DFT results

G0W0@HSE06 predicts that Sb3AsSe6 (P21/m) (start: HSE06) has a least direct gap by G0W0 from HSE06 of 0.58 eV and an excess of the least direct gap over the band gap by G0W0 from HSE06 of 0.12 eV.

G0W0@HSE06 predicts that ZnMg3S4 (P-43m) (start: HSE06) has a least direct gap by G0W0 from HSE06 of 5.18 eV and an excess of the least direct gap over the band gap by G0W0 from HSE06 of 0.00 eV.

G0W0@HSE06 gives In3AgAs2Se2 (P-4m2) (start: HSE06) a least direct gap by G0W0 from HSE06 of 0.64 eV and an excess of the least direct gap over the band gap by G0W0 from HSE06 of 0.00 eV.

Experiment gives CdTe (F-43m) a band gap of 1.44 eV (298 K). G0W0@HSE06 predicts that zinc-blende CdTe (F-43m) (start: HSE06) has a least direct gap by G0W0 from HSE06 of 1.96 eV and an excess of the least direct gap over the band gap by G0W0 from HSE06 of 0.00 eV.